Calculated properties

r²SCAN gives a Sb-on-Ge substitution in GeNa2O5Ti (space group P4/nmm) (1 in 4) a computed largest gap near E_F of 2.390 eV and a computed E_LUMO − E_HOMO of 0.582 eV. r²SCAN predicts that the (10-10) surface of Sc3RuAl3Sn2 (space group P-62m) (12.0 Å film) has a workfunction of 3.54 eV. GGA-PBEsol predicts that a (11-20)-oriented surface of O6SnV2 (space group P-31m) (7.3 Å film) has a maximum local spin moment of 0.000 Bohr magnetons. HSEsol predicts that Al2InN4Sc (space group P3m1) has a computed VBM–CBM gap of 2.80 eV. PBEsol+DMFT gives a (100)-oriented surface of CuFeO3SSr2 (space group P4/nmm) (5.8 Å film) a largest lasting magnetic moment of any d shell in the paramagnetic regime of 4.709 Bohr magnetons and a largest equal-time local magnetic moment of any d shell of 4.736 Bohr magnetons. r²SCAN+SOC predicts that a Li-on-W substitution in Al5W (space group P6322) (1 in 8) has a density of states within about 0.4 eV of the Fermi energy of 0.232 states/eV per atom. r²SCAN predicts that a (110)-oriented surface of Co4CuTi5 (space group P4/mmm) (8.3 Å film) (remark: doubtful) has an E_surf of 2.15 J/m2. LDA predicts that a (110)-oriented surface of S4SnZr (space group Imma) (10.3 Å film) (remark: doubtful: it includes the strain energy of another functional's geometry) has an E_surf of 0.46 J/m2. HSE gives a (0001)-oriented surface of In3ScTi3 (space group P63/m) (4.7 Å film) (remark: doubtful: it includes the strain energy of another functional's geometry) an E_surf of 1.23 J/m2. PET-OMAD-S (machine-learned potential) predicts that Sc4SbBi3 (space group P2/c) has a bulk modulus B of 63 GPa. r²SCAN gives a (110) slab of Cl6Cs2FeLi (about 14 Å thick, with F for the outermost Cl) a computed VBM–CBM gap of 1.56 eV. mBEEF gives AsHfPTi (space group P-3m1) a density of states within about 0.4 eV of the Fermi energy of 0.339 states/eV per atom. SevenNet-l3i5 (machine-learned potential) gives AgAuNa2Pb2Se4 (space group P-1) a modulus of rigidity (Hill average) of 7.57 GPa, a Young's modulus E in the Hill approximation of 19.90 GPa, a largest normal-mode wavenumber at the simulation cell's Brillouin-zone center of 248.1 cm^-1, a mixing energy relative to NaAuPbSe2 and NaAgPbSe2 in the P2/c structure of -2.261 meV per atom, a Poisson's ratio (Hill) of 0.314 and a speed of sound (longitudinal, polycrystalline) of 2.110 km s⁻¹. mBEEF predicts that Te substituting for S (next to 1 Ag, 2 Cr and 1 Ti) in AgCrTiS4 (space group I212121) (1 in 16) (remark: doubtful: it includes the strain energy of another functional's geometry) has a substitutional energy of 1.21 eV. LDA predicts that AsCd4ISe2 (space group I-42m) (remark: doubtful: it includes the strain energy of another functional's geometry) has a formation energy per atom of -0.42 eV atom⁻¹. HSE predicts that P substituting for Se in Ag2InBSe4 (space group I-4) (1 in 16) (remark: doubtful: a missing or small moment may come from starting with too little spin, or none) has a computed largest gap near E_F of 1.171 eV and a computed E_LUMO − E_HOMO of 0.000 eV. PET-MAD-S 1.6+D3(BJ) (machine-learned potential) predicts that neutral interstitial Li in S7SeSn3Zr (space group P3m1) (36-atom cell, from the pure elements) has a formation energy of -2.24 eV. r²SCAN gives a (110)-oriented surface of CrMnNb2 (space group Fm-3m) (8.6 Å film) a workfunction of 4.44 eV. HISS gives CuAl2-type FeGe2 a density of states within about 0.4 eV of the Fermi energy of 0.257 states/eV per atom, a spin polarization ratio near the Fermi energy of 21.00 % and a maximum local spin moment of 2.846 Bohr magnetons. In the lab, FeGe2 (I4/mcm) shows an ordered moment of 1 μB (for Fe, 4.2 K, approximate). rMS-RPBEl predicts that a (001) slab of La3P2Pt3 (about 8 Å thick (on the ordered crystal's own axes), with Pd for the outermost Pt) has a density of states within about 0.2 eV of the Fermi energy of 0.462 states/eV per atom. GGA-PBEsol gives neutral antisite Au on the Pd sublattice in AuBi6Pd (space group R-3) (32-atom cell) a density of states within about 0.4 eV of the Fermi energy of 0.485 states/eV per atom. r²SCAN gives a Hf-on-Nb substitution (4-fold site) in Nb5Si3 (space group Fmmm) (1 in 20) a substitutional energy of -0.04 eV. r²SCAN+D3(BJ)-ATM gives neutral antisite Sc on the In sublattice (site 3 of 3) in GaIn6N8Sc (space group C2/m) (32-atom cell, from the pure elements) (remark: doubtful: it includes the strain energy of another functional's geometry) a formation energy of -4.35 eV. r²SCAN predicts that a Cd-on-Ga substitution (next to 1 As and 3 P) in AsGa3P2 (space group P63mc) (1 in 24) has a substitutional energy of 1.42 eV.